| Crystal | Space group | Case | Functional | Plasma frequency of the Drude term [eV] |
|---|---|---|---|---|
| trigonal In5Sn3Ta4S8 | P3m1, no. 156 | - | r2SCAN+rVV10, from the optical spectrum | 4.87 |
| trigonal GeAsTe | P3m1, no. 156 | - | r2SCAN, from the optical spectrum | 9.31 |
| Cu2HgS3 | Imm2 | - | r2SCAN, from the optical spectrum | 3.73 |
| tetragonal LiAuIn4 | I422, no. 97 | - | r2SCAN, from the optical spectrum | 7.62 |
| orthorhombic Zr2Ni3Si4 | Cmce, no. 64 | - | r2SCAN, from the optical spectrum | 3.08 |
| rhombohedral PtInAl | R-3m, no. 166 | - | r2SCAN, from the optical spectrum | 7.65 |
| YSb2Te | Cmcm | - | r2SCAN, from the optical spectrum | 4.08 |
| hexagonal BaTlSn4 | P6/mmm, no. 191 | - | r2SCAN+rVV10, from the optical spectrum | 5.70 |
| hexagonal YTaB4 | P6/mmm, no. 191 | - | r2SCAN, from the optical spectrum | 4.63 |
| trigonal Y3Mg3Pt4Au2 | P-3m1, no. 164 | - | r2SCAN, from the optical spectrum | 6.18 |
| trigonal InSbTe | P3m1, no. 156 | wavelength: 532, thickness: 10 | PBE, from the optical spectrum | 7.41 |
| orthorhombic PtSbS | Pca21, no. 29 | - | r2SCAN, from the optical spectrum | 2.32 |
| hexagonal Li3BaCd2 | P6/mmm, no. 191 | wavelength: 555, thickness: 10 | PBEsol, from the optical spectrum | 4.15 |
| trigonal In2TiS2 | P-3m1, no. 164 | - | r2SCAN+rVV10, from the optical spectrum | 5.82 |
| CsRbAu | Cmcm | - | r2SCAN, from the optical spectrum | 2.26 |
| hexagonal Ba3N | P63/mcm, no. 193 | - | r2SCAN+D3, from the optical spectrum | 2.59 |